Calculated properties

We ran r2SCAN on CuPd3Sn4Sr2 in #115 and found that its bandwidth of hyperbolic dispersion is 0.00 eV and its mean interband ε″ (800–2500 nm) is 32. When Zr6CoGe2 in P-62m is calculated with r2SCAN, the bandwidth of hyperbolic dispersion is 0.00 eV and the mean interband ε″ (800–2500 nm) is 39. When YSc2Au2 in P4/mbm is calculated with r2SCAN, the bandwidth of hyperbolic dispersion is 0.00 eV and the mean interband ε″ (800–2500 nm) is 44. We ran r2SCAN on LaYPd4In2 in P-6m2 and found that its bandwidth of hyperbolic dispersion is 0.00 eV and its mean interband ε″ (800–2500 nm) is 25. We ran r2SCAN+rVV10 on AuSeSn4Te2 in #10 and found that its bandwidth of hyperbolic dispersion is 0.00 eV and its mean interband ε″ (800–2500 nm) is 46. We ran r2SCAN on Ag5Al3La2 in #115 and found that its bandwidth of hyperbolic dispersion is 0.00 eV and its mean interband ε″ (800–2500 nm) is 39. We ran r2SCAN on ordered Hf0.5Zr0.5AgGe2 in #99 and found that its bandwidth of hyperbolic dispersion is 0.00 eV and its mean interband ε″ (800–2500 nm) is 37. We ran r2SCAN on Al2GaMg2 in #65 and found that its bandwidth of hyperbolic dispersion is 0.00 eV and its mean interband ε″ (800–2500 nm) is 52.